Simulation summary

Within SevenNet-0 (machine-learned potential), Co2Pd3Ni3Ge8 (Pm) (remark: without LO-TO splitting) is found to have a highest zone-center phonon of 269 cm-1. Within GGA-PBE, ordered Sn0.5Ge0.25Si0.25 (P3m1) (under an applied pressure of 3 GPa) (remark: without LO-TO splitting) is found to have a highest zone-center phonon of 345 cm-1. PbTiO2Se (P4mm) was studied in GGA-PBEsol (remark: without LO-TO splitting), where its highest zone-center phonon equals 446 cm-1. Within optB88-vdW, Na3As (Fm-3m) (remark: without LO-TO splitting) is found to have a highest zone-center phonon of 182 cm-1. Within PET-OMat-S (machine-learned potential), Mn6FePtN2 (P4/mmm) (remark: without LO-TO splitting) is found to have a highest zone-center phonon of 625 cm-1. Pb2HfZrO6 (I4/m) was studied in SevenNet-0 (machine-learned potential) (remark: without LO-TO splitting), where its highest zone-center phonon equals 767 cm-1. Within GGA-PBE, calcium hydride chloride (P63/mmc) (remark: without LO-TO splitting) is found to have a highest zone-center phonon of 1036 cm-1. MgZnCl4 (P-4m2) was studied in LDA (remark: without LO-TO splitting), where its highest zone-center phonon equals 429 cm-1.